Calculated properties

formula	system	method	remark	quadrupole coupling C_Q of ¹¹⁵In [MHz]
low-density non-crystalline InGaZnO₄ (mass density 5.53 g/cm³)	In atom (bonded to 5 O and 1 H; to 5 O without the defect; 2.11 Å from the defect) at an O vacancy holding two H (charge 0; as two H on metals; the missing O was bonded to 3 In and 1 Ga; nearest metals Ga at 1.9 Å, In at 2.3 Å, In at 2.4 Å, In at 2.8 Å and In at 3.6 Å)	LAK on r²SCAN geometries	such values missed their lab check, which had only other elements; a learned potential made the glass; includes a lasting rearrangement of the glass	271